First-principles data

crystal; space group; system; experimental value; method; remark; result
Nb2GaC MAX phase; P63/mmc; Si substituting for Ga, 1 in 8; -; MACE-MPA-0 (machine-learned potential); -; ΔE_sub 0.06 eV
Ti3TaCo8; P-4m2; Mo substituting for Ti (next to 12 Co, 2 Ta and 2 Ti), 1 in 6; -; GGA-PBEsol; -; "unit cell dimension a 4.650 angstrom; unit-cell parameter c 6.577 angstrom; ⟨dNN⟩ (dopant site, 16-fold coordination) 2.747 angstrom; relative change in volume per atom 0.043 %"
HfTi3Pd2; P4mm; (110) surface, 8.8 Å film; -; HSE06 hybrid DFT; doubtful: it includes the strain energy of another functional's geometry; E_surf 2.04 J/m2
ordered InP0.6As0.4(100) slab; #5; slab thickness = 18.8 Å; -; optB88-vdW; -; EA 3.78 eV
Fe5Si; P-3m1; (10-10) surface, 6.8 Å film; -; r2SCAN+SOC; -; magnetic moment 2.13 Bohr magnetons per atom
YLaP2; #166; -; -; r2SCAN+D3(BJ); -; average DOS within approximately ±0.4 eV of the Fermi level 0.087 states/eV per atom
Co5Si(110) slab; #123; slab thickness = 7.3 Å; -; GGA-PBEsol; -; E_surf 2.45 J/m2
CdBaOPo; #186; -; -; HSE06 hybrid DFT; -; "unit cell dimension a 4.490 angstrom; unit-cell parameter c 13.60 angstrom; D_calc 6.641 g/cm^3; average nearest-neighbor distance 2.449 angstrom; shortest nearest-neighbor distance 2.127 angstrom"
In7As5Sb2; C2/m; S substituting for Sb, 1 in 4; -; MACE-MPA-0 (machine-learned potential); -; ΔE_sub -1.15 eV
Hg3Eu; -; (0001)-oriented slab, t ≈ 8 Å, outermost Eu atoms replaced with Y; -; GGA-PBEsol; -; magnetic moment 0.62 Bohr magnetons per atom
AgMgKS2; #13; neutral Xe interstitial, pure-element reservoirs, 40-atom supercell; -; r2SCAN+D3(BJ); -; energy of formation 2.00 eV
Al2GaPAs2; #71; -; -; optB88-vdW; doubtful: it includes the strain energy of another functional's geometry; formation energy per atom -0.21 eV/atom
AlAg2BO4(100) slab; #82; slab thickness = 9.6 Å; -; HSE06 hybrid DFT; -; EA 3.52 eV
Sc3GeN2; #194; -; -; GGA-PBEsol; -; average DOS within approximately ±0.4 eV of the Fermi level 0.224 states/eV per atom
In3Pd; #63; -; -; r2SCAN meta-GGA; -; "unit cell dimension a 4.098 angstrom; lattice parameter b 9.811 angstrom; unit-cell parameter c 8.659 angstrom; D_calc 8.603 g/cm^3; average nearest-neighbor distance 2.804 angstrom; mean In–neighbor distance (3 nearest neighbors) 2.856 angstrom"
Ni3PtO6; #146; Co-for-Ni substitution (site 3 of 3), 1 of 12 replaced; -; r2SCAN meta-GGA; -; "calculated largest energy gap near the Fermi level 0.443 eV; calculated electronic gap between occupied and empty levels 0.443 eV"
Ag2Au8Sc; -; (100)-oriented slab, roughly 14 angstroms thick, using the ordered phase's crystallographic axes, outermost silver atoms replaced by lithium; -; HSE06 hybrid DFT; doubtful; average DOS within approximately ±0.2 eV of the Fermi level 0.204 states/eV per atom
Ni9NbSi2; #123; Ge-for-Si substitution, 1 of 8 replaced; -; N12; -; average DOS within approximately ±0.4 eV of the Fermi level 0.520 states/eV per atom
PdUSb2; #129; Ga-for-Sb substitution (4-fold site), 1 of 16 replaced; -; r2SCAN meta-GGA; -; "average DOS within approximately ±0.4 eV of the Fermi level 0.691 states/eV per atom; spin polarization near EF -0.72 %; net spin magnetic moment per cell 1.277 μ_B; largest local spin magnetic moment μ_spin 2.409 μ_B"
Sc5SbSe4; C2/m; Te substituting for Se (site 1 of 2), 1 in 12; -; GGA-PBEsol; -; ΔE_sub 0.97 eV
ordered YNiAl0.5Ga1.5; #8; -; -; DFT-LDA; -; average DOS within approximately ±0.4 eV of the Fermi level 0.446 states/eV per atom
FeTa5; #12; -; -; GGA-PBEsol; -; atomic volume 16.3 Å^3/atom
MoMgF6; #12; atomically thin sheet, 2L; -; rVV10; -; largest local spin magnetic moment μ_spin 1.692 μ_B
InPu(110) slab; #123; slab thickness = 6.6 Å; -; r2SCAN meta-GGA; -; vacuum work function 3.19 eV
Sc12SbAsSe10; C2/m; -; -; PET-OMat-S (machine-learned potential); -; "Voigt–Reuss–Hill shear modulus 35.27 GPa; E_Hill 91.58 GPa; largest normal-mode wavenumber at the simulation cell's Brillouin-zone center 259.8 1/cm; ΔH_mix relative to Sc6AsSe5 (C2/m) and Sc6SbSe5 (C2/m) 1.235 meV/atom; Poisson's ratio (Voigt–Reuss–Hill average) 0.298; vL (polycrystal) 4.947 km s⁻¹"
In3PtBa(100) slab; #129; slab thickness = 4.8 Å; -; r2SCAN+SOC; -; vacuum work function 3.16 eV
Rh3IrCa2; #166; Mn-for-Ir substitution, 1 of 4 replaced; -; PBEsol+SOC; -; "average DOS within approximately ±0.4 eV of the Fermi level 0.952 states/eV per atom; net spin magnetic moment per cell 4.571 μ_B; largest local spin magnetic moment μ_spin 3.567 μ_B; maximum magnitude of the site-projected orbital moment 0.021 μ_B"
InZnSr4(110) slab; #123; slab thickness = 5.6 Å; -; r2SCAN meta-GGA; -; "average nearest-neighbor distance 3.288 angstrom; height difference between the highest and lowest nuclei in the film 3.009 angstrom; shortest nearest-neighbor distance 3.194 angstrom"
GaAgMg2Ba(100) slab; #107; slab thickness = 7.0 Å; -; vdW-DF2; doubtful; average DOS within approximately ±0.2 eV of the Fermi level 0.868 states/eV per atom
Ga3Au4Ba2Sb; #115; As-for-Sb substitution, 1 of 4 replaced; -; r2SCAN+SOC; -; average DOS within approximately ±0.4 eV of the Fermi level 0.460 states/eV per atom
columbium(111) slab; #227; slab thickness = 11.0 Å; Nb (Im-3m): mean surface energy = 2.1 J/m² (high temperature, near melting point); r2SCAN meta-GGA; -; E_surf 2.50 J/m2
Co4GaSe8; F-43m; (001) surface, 5.0 Å film; -; HSEsol; -; calculated bandgap 0.00 eV